Computed values

compound	space group	system	method	remark	result
pyrochlore La2Hf2O7	Fd-3m	interstitial La, in the growth that favours it most	r2SCAN with HSE06 band edges	further charges may be stable	defect formation energy of the +3 charge state for EF at the valence band edge -8.13 eV; defect formation energy of the +2 charge state for EF at the valence band edge -3.51 eV
AgK2As3Se6	P21/c	-	r2SCAN+rVV10 with HSE06 band edges	only lower bounds	p-type doping limit above the VBM -0.04 eV; n-type pinning energy below the conduction band minimum 0.67 eV